Rh4NiIn5 (P4/mmm), (110) surface, 8.8 Å film / r²SCAN+rVV10 / E_surf: 1.49 J/m^2
hexagonal TiSc₂B₆ (P6/mmm), (10-10)-oriented surface, 9.3 Å film / MACE-MPA-0 (machine-learned potential) / E_surf: 2.70 J/m^2
TiSe (Pnma), (110) surface, 6.0 Å film / LDA (remark: doubtful: it includes the strain energy of another functional's geometry) / E_surf: 1.39 J/m^2
tetragonal SnMgNa₂Se₄ (I-4), (100)-oriented surface, 10.3 Å film / HISS (remark: doubtful: it includes the strain energy of another functional's geometry) / E_surf: 0.35 J/m^2
orthorhombic Rh₃Ta₂ (Fdd2), (010)-oriented surface, 6.6 Å film / PBEsol / E_surf: 3.04 J/m^2
hexagonal CuSmSi (P6₃/mmc), (11-20)-oriented surface, 4.1 Å film / PBEsol / E_surf: 1.40 J/m^2
tetragonal AlWTi₂ (P4/mmm), (110)-oriented surface, 11.4 Å film / r2SCAN / E_surf: 2.41 J/m^2
tetragonal Ga₃Co₄Ta (I4/mmm), (100)-oriented surface, 8.2 Å film / HISS (remark: doubtful: it includes the strain energy of another functional's geometry) / E_surf: 1.47 J/m^2